First-principles data

[LDA] Ag3Sn intermetallic (P6_3/mmc, no. 194), (0001)-oriented surface, 4.7 Å thin film (remark: doubtful: it includes the strain energy of another functional's geometry): surface energy γ = 0.95 J/m2
[PBEsol] Mn5Fe2Ni3 intermetallic (P4/mmm, no. 123), (110)-oriented surface, 6.0 Å thin film (remark: doubtful): surface energy γ = 2.31 J/m2
[r²SCAN] MnRh5Cu2 intermetallic (I4/mmm, no. 139), (100)-oriented surface, 3.8 Å thin film (remark: doubtful): surface energy γ = 2.24 J/m2
[PET-OMat-S (machine-learned potential)] Y3Co2 intermetallic (P-3m1, no. 164), (10-11)-oriented surface, 9.8 Å thin film: surface energy γ = 0.93 J/m2
[HSE06] Cs2PtH4 (P42/mnm), (100) surface, 9.1 Å film: surface energy γ = 0.17 J/m2
[HISS] perovskite LuGaO3 (Pnma), (100) surface, 11.0 Å film (remark: doubtful: it includes the strain energy of another functional's geometry): surface energy γ = 1.48 J/m2
[HSE06] La2Ni2Zn intermetallic (Immm, no. 71), (100)-oriented surface, 6.5 Å thin film (remark: doubtful: it includes the strain energy of another functional's geometry): surface energy γ = 0.99 J/m2
[HSE06] HgBi2 intermetallic (P-3m1, no. 164), (10-10)-oriented surface, 11.7 Å thin film (remark: doubtful: it includes the strain energy of another functional's geometry): surface energy γ = 0.44 J/m2
[PBEsol] lithium platinate (Li2PtO3) (C2/m, no. 12), (010)-oriented surface, 4.5 Å thin film: surface energy γ = 2.70 J/m2
[r²SCAN] CaZnSn intermetallic (F-43m, no. 216), (110)-oriented surface, 4.7 Å thin film: surface energy γ = 0.82 J/m2
[mBEEF] YCu2Ga2 intermetallic (P4/nmm, no. 129), (100)-oriented surface, 8.1 Å thin film (remark: doubtful: it includes the strain energy of another functional's geometry): surface energy γ = 1.37 J/m2
[PBEsol] Y2NiIn (P4/mmm), (110) surface, 9.6 Å film: surface energy γ = 1.02 J/m2
[PET-MAD-S 1.6 (machine-learned potential)] vanadium gallium germanide V5GaGe2 (I4/mcm, no. 140), (101)-oriented surface, 6.4 Å thin film: surface energy γ = 2.29 J/m2
[r2SCAN-L] nickel silicide Ni5Si2 (Cccm, no. 66), (110)-oriented surface, 10.0 Å thin film (remark: doubtful: it includes the strain energy of another functional's geometry): surface energy γ = 1.76 J/m2
[r2SCAN+D3(BJ)] Mo3IrPt2 intermetallic (P2/m, no. 10), (100)-oriented surface, 9.7 Å thin film: surface energy γ = 3.10 J/m2
[r²SCAN] YScCu intermetallic (I4mm, no. 107), (110)-oriented surface, 9.4 Å thin film: surface energy γ = 1.10 J/m2